Simulation summary

1. HfTiS4 (space group Pc), Cl substituting for S (site 4 of 4), 1 in 16: optB88-vdW (remark: doubtful: the run may have ended in a false, metastable or unconverged electronic or spin state) net spin moment of the cell 0.001 μB, largest spin moment on one atom 0.003 μB
2. ordered VCl₁.₅Br₁.₅, S at the Cl position in a sheet, x_S = 16.7%: LDA+U net spin moment of the cell 7 μB, largest spin moment on one atom 1.935 μB
3. gallium arsenide, Fe at the Ga position, site fraction 1/16: PBE+U net spin moment of the cell 5.002 μB, largest spin moment on one atom 3.695 μB
4. MgZn4O5 (space group I-4), neutral Zn vacancy, 30-atom cell: GGA-PBEsol net spin moment of the cell 1.9 μB, largest spin moment on one atom 0.226 μB
5. S₃SeSnTi (space group P3m1, #156), Sb at the S position (site 1 of 3), doped at 1 in 12, biaxially strained by +1.6% in the (0001) plane: PBE+D3(BJ) (remark: doubtful) net spin moment of the cell 0.174 μB, largest spin moment on one atom 0.040 μB
6. NaCuO2 (space group C2/m), F substituting for O, 16.7% F: GGA-PBE (remark: doubtful: the moment doesn't fit the electron count, so bands are partly filled on this k-mesh) net spin moment of the cell 0.695 μB, largest spin moment on one atom 0.191 μB
7. C₂SiTi (space group P3m1, #156), As at the C position (site 6 of 6), site fraction 1/24: HSE06+D3(BJ) (remark: doubtful) net spin moment of the cell 0.500 μB, largest spin moment on one atom 0.086 μB
8. ordered CdS₀.₅Te₀.₅ (space group R3m, #160), neutral Cd-site vacancy (next to 1 S and 3 Te), supercell of 28 atoms: HSE (remark: doubtful) net spin moment of the cell 2 μB